First-principles data

Task: estimate the r²SCAN+rVV10//rev-vdW-DF2 result for the reaction Ru(CH2CHCH2)2(cod)* → Ru(cyclo[CCH2CH2CHCHCH2CH2CH])(CH2CHCH2)2* + H* on Ru(0001) precovered with 7.5 O per nm² (1.59 nm² cell, cod: 1,5-cyclooctadiene) (remark: the same calculation in rev-vdW-DF2 missed its lab check on clean surfaces' barriers; the barrier may be too high, as the path starts above the reactants' lowest state; any barrier to entering the layer is left out).
Answer: ETS relative to the gas-phase reactant -0.44 eV

Task: estimate the HSE06//r²SCAN+rVV10 result for the removal of one surface atom as SiF4(g) on reconstructed clean β-Si3N4(0001) surface after adsorption of 6.0 HF molecules per nm² (1.50 nm² cell) (remark: not checked against measurements; a rebuilt layer, which a real surface needn't reach; an upper bound).
Answer: lowest removal energy found among the sites, with any ligands supplied by the surface 8.25 eV

Q: What does hybrid DFT (HSE06) give for oxygen vacancy in amorphous indium–gallium–zinc oxide (In:Ga:Zn atomic ratio 5:1:3) (mean over 4 sites with 3 In + 1 Zn around the O site) (remark: a learned potential made the glass; probably too shallow; leaves out levels buried in the valence band; some of its traps are shallow in r2SCAN, and may ionise in a larger cell)?
A: The ε_def − E_CBM (occupied Kohn-Sham level), q = 0 is -0.89 eV.

Q: What does r²SCAN-D4//ωB97X-D3(BJ) give for gas-phase ligand exchange between Ga(C2H5)2(CH3) and Al(CH3)3 to form Ga(C2H5)(CH3)2 and Al(C2H5)(CH3)2 (remark: not checked against measurements)?
A: The 298 K reaction enthalpy is 3.4 kJ/mol.

Task: estimate the DFT (r2SCAN) result for a Ga atom (bonded to 4 O; 3.50 Å from the defect) at interstitial H (charge +1; as a hydroxyl; nearest metals Ga at 2.4 Å, Ga at 2.5 Å, In at 2.7 Å, Ga at 2.9 Å and Ga at 3.0 Å) in amorphous 2:3:1 indium-gallium-zinc oxide (remark: not checked against measurements; a learned potential made the glass; without the cell's charged background, about 0.2 eV higher per unit of positive charge; with the core hole its sign may differ).
Answer: ΔEB(Ga 1s, initial state) with respect to the pristine-film Ga average 0.54 eV and initial-state contribution to the Ga 1s binding energy shift, referenced to the same atom with no defect present 0.00 eV

Task: estimate the DD-PBE0 on HSE06 geometries result for a Tc-for-Ti substitution (Tc(Ti)) in rutile TiO2 (charge -1, spin 1, about D2h symmetry, nucleus: Ti with 6 O at 1.93 to 1.99 Å, 3.58 Å from the atom with the most spin, mean of 4 alike) (remark: hardly checked against measurements for such a metal; the orbital term is left out, and may be large).
Answer: ⁴⁷Ti anisotropic hyperfine coupling b (A∥ = a + 2b) -0.29 MHz

Task: estimate the DFT (r2SCAN) result for a Ga atom (bonded to 5 O at 1.85 to 2.05 Å) in a-Ga-Zn-O (cation ratio Ga:Zn = 5:1) (defect-free, quenched sample 5) (remark: such values missed their lab check; a learned potential made the glass).
Answer: ⁷¹Ga quadrupole coupling C_Q (eQV_zz/h) -17.8 MHz and asymmetry parameter of the nuclear quadrupole interaction 0.08

Q: What does r²SCAN-D4/SMD//B3LYP-D4 give for H3O⁺-assisted hydrolysis of WO2(OH)–OWO2OH (a cluster mimicking WO3) at the W–O bond in water (3 further explicit waters, etchant at 1 mol/L, hydrolysis) (remark: this method missed its lab check; includes the metal's uptake of water; the metal may hold too few waters; forms with a further bridge, which can be much lower, were left out)?
A: The Gibbs free energy of association of the separated reactants into the reactant complex at 25 °C is -19.7 kJ/mol, the ΔG(separated reactants → TS) at 25 °C for W–O rupture is 25.8 kJ/mol and the ΔG of the product complex vs. separated reactants (25 °C) is 14.1 kJ/mol.

Q: What does r²SCAN+rVV10 give for the reaction Ti-O + HCl → Ti-Cl + H-O of one molecule with one Ti-O bond in a-SrTiO3 (at one 1.8 Å bond picked as typical, with the attacked Ti bonded to 4 O, and the leaving O to 1 Ti and 3 Sr at angles of 109°, 114° and 124° to the bond, in the product) (remark: a learned potential made the glass; other bonds change too; the molecule falls apart with no barrier; the attacked bond doesn't fully break)?
A: The net charge on the attacked Ti by Bader partitioning is 2.18 e, the AIM charge on the departing oxygen atom is -1.32 e, the Bader charge of the chlorine from the molecule is -0.76 e and the net Bader charge on the transferring H is 0.57 e.

Q: What does r²SCAN+rVV10 give for the reaction O-NbF4* + H2O → O-NbF3(OH)* + HF (co-reactant's ligand exchange; following O-H* + NbF5 → O-NbF4* + HF; the grafted Nb is bonded to one O and one OH of the surface) on α-cristobalite SiO2(101) with a single-silanol surface concentration of 4.9 × 10¹⁴ cm⁻² (1.63 nm² cell)?
A: The post-reaction HOMO level of the slab relative to E_vac (any gaseous by-product removed) is -8.30 eV, the lowest unoccupied eigenvalue of the final-state slab (E_vac = 0, any gas-phase product removed) is -3.96 eV and the outward dipole moment change Δμ per cell after the reaction step, relative to the surface before it, excluding any gas-phase product is 0.11 e Å.

Task: estimate the PBEsol on HSE06 geometries result for Y on Al's site next to a vacancy of N in wurtzite AlN (P63mc) (charge -1, spin 1, about Cs symmetry, nucleus: Al with 4 N at 1.86 to 1.90 Å, 5.32 Å from the atom with the most spin, mean of 2 alike) (remark: the ground state is unsure; the isotropic part lacks core polarization).
Answer: ²⁷Al isotropic hyperfine coupling constant 17.1 MHz and axial part b of the aluminum-27 hyperfine interaction (A∥ = A_iso + 2b) 1.03 MHz

Task: estimate the DFT (r2SCAN) result for an interstitial Ag atom (Ag(i)) in Nb (Im-3m, #229).
Answer: partial charge on silver from Bader analysis -1.20 e, Ag magnetic moment 0 μ_B, relaxation volume 26.5 Å³ and nearest Ag–Nb separation 2.42 Å

Task: estimate the rev-vdW-DF2 result for the reaction SiH2I2* → SiH2I* + I* on Si-terminated tetragonal MoSi2(112) precovered with 4.0 PF3 per nm² (1.24 nm² cell) (remark: this method missed its lab check on clean surfaces' barriers; the layer has a lower arrangement that the search missed; the surface itself rearranges; counts from the reactant's rearranged layer; the top may be too high, as its layer is in a higher form than the reactant's; the search may have missed a lower arrangement of the layer; any barrier to entering the layer is left out; only an estimate, as no saddle converged).
Answer: ETS relative to the gas-phase reactant -0.18 eV

Task: estimate the DFT (r2SCAN) result for an O atom (bonded to 1 In, 1 Ga and 1 Zn; 3.10 Å from the defect) at an O vacancy holding one H (charge -1; as H on metal; the missing O was bonded to 2 In and 2 Zn; nearest metals Zn at 1.8 Å, Zn at 2.0 Å, In at 2.1 Å, In at 2.6 Å and Zn at 3.8 Å) in amorphous InGaZnO4 (remark: such values missed their lab check; a learned potential made the glass; it may ionize in a larger cell; metals trap two of the electrons, and in HSE06 such forms are almost never as stable as charge +1).
Answer: ¹⁷O quadrupolar coupling constant C_Q 5.96 MHz and asymmetry parameter of the nuclear quadrupole interaction 0.33

Task: estimate the harmonic transition-state theory on rev-vdW-DF2 result for the reaction CH3C(O)CHC(CH2)O* + O* → CH2C(O)CHC(CH2)O* + OH* on Rh(100) (remark: this method missed its lab check on barriers; a lower path, on which other bonds change too, may exist).
Answer: log10 k_fwd (s⁻¹ per site, unit coverages) at 200 °C 4.4, log10 k_fwd (s⁻¹ per site, unit coverages) at 300 °C 5.9, log10 k_fwd (s⁻¹ per site, unit coverages) at 400 °C 6.9 and log10 of the backward rate constant in site⁻¹ s⁻¹ at 300 °C and unit coverages 2.3

Q: What does HISS give for Zn on Si's site next to interstitial C in diamond cubic Si (Fd-3m) (net spin 0 μB at charge 0 and 1 μB at charge -1, in a metastable form at charge -1) (remark: it has rearranged away from the named sites; the same atoms are lower as another defect; one charge would lose its carrier to a band; from an extrapolated curve; such barriers missed their lab check, and real ones can be far lower)?
A: The Marcus barrier for electron capture in charge state 0 is 0.05 eV.

Q: What does DFT (r2SCAN) give for an O atom (bonded to 3 Ga and 1 Zn at 1.85 to 2.34 Å) in amorphous Ga-Zn oxide (Ga:Zn = 2:1) (defect-free, quenched sample 5) (remark: such values missed their lab check; a learned potential made the glass)?
A: The ¹⁷O quadrupolar coupling constant C_Q is 3.28 MHz and the asymmetry parameter of the nuclear quadrupole interaction is 0.66.

Q: What does hybrid DFT (HSE06) give for O_i near the a-HfO2/a-In3GaZn2O8 interface (4.3 Å into the amorphous In3GaZn2O8 from interface 2, bonded to 1 In + 2 O at charge +2, bonded to 3 In + 1 Zn at charge -2) (remark: one site in one model; shallow levels aren't counted; includes a wider rearrangement of the stack; its depth differs with its charge)?
A: The most stable defect charge state with the Fermi energy at the amorphous In3GaZn2O8 valence-band edge is 2 e and the stable charge state at the CBM of amorphous In3GaZn2O8 is -2 e.

Task: estimate the HSE06 on r²SCAN geometries result for an O atom (bonded to 3 In and 1 Ga; 3.26 Å from the defect) at an O vacancy holding two H (charge +2; as one H on metal and a hydroxyl; the missing O was bonded to 2 In and 1 Ga; nearest metals Ga at 1.9 Å, In at 2.3 Å, In at 2.4 Å, In at 3.4 Å and Ga at 3.5 Å) in a-In-Ga-O (cation ratio In:Ga = 1:2) (remark: such values missed their lab check; a learned potential made the glass; includes a lasting rearrangement of the glass).
Answer: ¹⁷O quadrupolar coupling constant C_Q 2.88 MHz

Q: What does HSE06-D3(BJ)//r²SCAN+rVV10 give for the reaction Ga(DME)* + 3 F* → Ga vacancy + GaF3(DME)(g) (DME = 1,2-dimethoxyethane) at a top Ga atom (originally bonded to 5 F) on GaF3(01-12) at its fivefold site (2.01 nm² cell) (remark: not checked against measurements)?
A: The energy cost of releasing the etch product from the surface into the gas phase is 4.54 eV.

Task: estimate the ωB97X-D3(BJ) result for the gas-phase abstraction Ti(N(CH3)2)2Cl2 + CH3 → Ti(CH3NCH2)(N(CH3)2)Cl2 + CH4.
Answer: Hirshfeld partial charge on the Ti atom of the first product 0.38 e, d(C–H) of the new bond in the second product 1.10 Å, second-product Mayer bond order for the newly created C–H bond 1.00 and Hirshfeld atomic charge of C in the second reaction product -0.17 e

Task: estimate the PBEsol on HSE06 geometries result for S on O's site next to interstitial Cu in monoclinic HfO2 (P21/c) (charge +2, spin 1/2, on the O site with 3 Hf at a mean 2.08 Å, about C1 symmetry, nucleus: Hf with 7 O at 2.04 to 2.20 Å, 3.0 Å from the atom with the most spin).
Answer: integrated spin magnetization in the atom's Voronoi volume 0.000 electrons

Q: What does r²SCAN with a full core hole give for an O atom (neighbours Zn at 1.94 Å (which has 4 O), Zn at 2.04 Å (4 O), Zn at 2.05 Å (5 O), In at 2.06 Å (5 O)) in a-In-Zn-O (cation ratio In:Zn = 1:5) (defect-free, quenched sample 4, 1 eV broadening, energy scale calibrated to ZnO's measured peak) (remark: such values missed their lab check; a learned potential made the glass)?
A: The O K-edge XANES onset energy at σ = 0.25 Mb is 531.59 eV, the absorption-weighted mean photon energy ⟨E⟩ at the O K edge from 528 to 548 eV is 538.60 eV, the energy position of peak 1 of 2 in the O K-edge X-ray absorption near-edge structure is 535.2 eV and the absorption peak position E_peak at the O K edge (peak 2 of 2) is 540.8 eV.

Q: What does HISS give for a near-interface P–H complex (P on the Si site) in Si4O5N2/Si(001) (1.0 Å into the Si from interface 1) (remark: one site in one model; a metastable level in HSE06; the same calculation in HSE06 missed its lab check)?
A: The E(+2/+1) − EV, with EV of Si is 0.52 eV and the E(+1/0) − EV, with EV of Si is 0.02 eV.